Computed values

1. clean TiN(100) surface, MoCl5 adsorbed on a full inhibitor layer of butanal (bound by butanal → C4H7O* + ½ H2; 5.6 per nm²), less one molecule per cell,, 1.78 nm² cell: rev-vdW-DF2//r2SCAN+rVV10 (remark: not checked against measurements; its electronic state is in doubt; the adsorbed precursor is ionized, so this holds only at about one per cell) molecular ΔE_ads (negative for binding) -1.33 eV
2. polar orthorhombic (Pca21) HfO2 with Sb on 18.8% of the cation sites and compensating vacancies on 4.69% of the O sites, stress-free, one quasi-random Hf26Sb6O61 cell, lowest unconstrained path found for polarization reversal in 32 formula units: HSE06 on r2SCAN+rVV10 geometries calculated Eg (at the transition state) 3.6 eV
3. gas-phase ligand-exchange reaction CuCl + Zn(C₂H₅)₂ → Cu(C₂H₅) + Zn(C₂H₅)Cl: PBE0-D3(BJ)//ωB97X-D3(BJ) (remark: not checked against measurements) enthalpy of reaction at 298 K -23.8 kJ/mol
4. WZ GaN(0001) between (0001)-oriented zirconium plates with no voltage across them, 8 cation planes thick, hcp Zr strained to fit the film, single domain: RPBE on r2SCAN+rVV10 geometries (remark: not checked against measurements; an electrode reconstructed; an interface reacted) through-thickness electric field in the film (positive along P, negative against it) 6.7 MV/cm
5. B in place of one Ru atom 2.1 Å below the Al/Ru-terminated RuAl(110) surface, B relaxes off the site: RPBE on rescaled rev-vdW-DF2 geometries (remark: the same calculation in rev-vdW-DF2 missed its lab check on pure metals) ΔE_sub (B from BH₃(g) − 3/2 H₂(g), Ru to Ru(s)) 0.25 eV, energy change on moving the impurity to this site from an equivalent site 4.2 Å below the surface -1.09 eV
6. gas-phase dissociative ionization e⁻ + Ge(OH)(OiPr) → Ge(OH) + OiPr⁺ (rearranged) + 2 e⁻: B2GP-PLYP-D3(BJ)//ωB97X-D3(BJ) (remark: not checked against measurements) thermochemical reaction threshold ΔE(0 K) 9.73 eV
7. a-MoO₃ surface (4.1 OH nm⁻²) representing the native oxide of molybdenum, bis(2,4-dimethylpentadienyl)ruthenium adsorbed, 1.46 nm² cell, gas at 10 Pa: transition-state theory on r2SCAN+rVV10 (remark: not checked against measurements; a structure isn't fully relaxed; includes a surface proton's move; its electronic state is in doubt; one patch of a glass that a learned potential made; with estimated vibrations) common logarithm of the fraction of sites occupied by the intact molecule at equilibrium at 250 °C, disregarding reactions -2.8
8. Si at the Σ3 (112)[11̄0] symmetric tilt grain boundary of bcc W, one solute atom per 0.74 nm²: RPBE (remark: only its sign in r2SCAN was checked against measurements) effect of solute on work of separation, per solute atom, Rice-Wang (positive = cohesion-enhancing, negative = embrittling), ground-state solute site on either fracture surface -1.65 eV
9. pair of neutral Br and Cd atoms in vacuum, lowest electronic state found, classical scattering by the repulsive part of the potential, by centre-of-mass energy: scalar-relativistic MP2 (remark: not checked against measurements) MTCS at 100 eV 4.72 Å², MTCS at 300 eV 3.03 Å², MTCS at 1000 eV 1.71 Å², MTCS at 3000 eV 0.889 Å²
10. CH₃NH₂ on the mixed nickel/silicon-terminated NiSi (111) surface: detailed balance with unit sticking on r2SCAN+rVV10//rev-vdW-DF2 (remark: the same calculation in rev-vdW-DF2 missed its lab check on binding energies) desorption rate constant at 200 °C, log10(k/s⁻¹) -0.3, desorption rate constant at 300 °C, log10(k/s⁻¹) 2.6, desorption rate constant at 400 °C, log10(k/s⁻¹) 4.6
11. vacuum-separated HfO₂ (100) slab containing 6 cation planes and constructed from the non-centrosymmetric orthorhombic structure (space group Pca2_1), polar axis c, 1×2 cell, bare, doped with 2 Al for Hf and 1 O vacancy per 51 Å² cell, dopants in the second cation layer: one-shot HSE06 on r2SCAN+rVV10 orbitals and geometries (remark: not checked against measurements; the doped film is only metastable) ΔE_sol vs. corundum and monoclinic HfO₂ 0.708 eV per Al
12. a Si dangling bond (backed by two Si and one O) near the interface of HfO2/SiO2 on Si(001) (model 2), 0.5 Å into the Si from interface 1, the upper (001) face of Si against SiO2, total charge +1, reaction: Si-H + H on an anion → bare Si + H2: r2SCAN + harmonic transition-state theory (remark: one path at one site in one model; only H's modes are counted; no tunnelling; the same calculation in HSE06 missed its lab check) reverse-rate isotope ratio, H over D, at T = 125 °C 1.9, reverse-rate isotope ratio, H over D, at T = 400 °C 2.0
13. ZrO₂ (Pca2₁, orthorhombic), Cr dopant on a Zr site (Cr_Zr): DD-RSH-CAM (remark: a charge may not be stable; the carriers may be the host's own; this method missed its lab check) minimum stable charge state -3 e
14. hydroxylated α-Al₂O₃(0001) surface with 15.3 bridging OH groups per nm², Ta atom (bonded to 5 F, and to O of the surface) of intact adsorbed TaF5, coverage 0.73 per nm²: r2SCAN ΔSCF on r2SCAN+rVV10 geometries (remark: not checked against measurements; a bond of the surface opens; less sure, as electrons probably drifted into a level that the hole pulls down; less sure for a transition metal in a compound) XPS chemical shift of Ta 4f7/2 vs. Ta bonded to 5 F in TaF₅(g) -3.23 eV, Ta 4f7/2 core-level shift minus its initial-state part, relative to Ta bonded to 5 F in gas-phase TaF₅ -1.66 eV
15. the gas-phase dissociation SnH(vinyl)⁺ (rearranged) → Sn(vinyl)⁺ + H: ωB97M-V//ωB97X-D3(BJ) (remark: not checked against measurements) dissociation energy D_0 2.72 eV
16. bare Cu(111), Mo atom (bonded to O and 4 Cl, and to Cu of the surface) of intact adsorbed MoOCl4, coverage 1.14 per nm²: RPBE ΔSCF on r2SCAN+rVV10 geometries (remark: not checked against measurements; at best metastable, as a reacted form is lower; less sure for a transition metal in a compound) EB(Mo 3d5/2) + φ(adsorbate-free surface) − EB(Mo 3d5/2 of gaseous MoOCl₄, site bonded to O and 4 Cl) -5.57 eV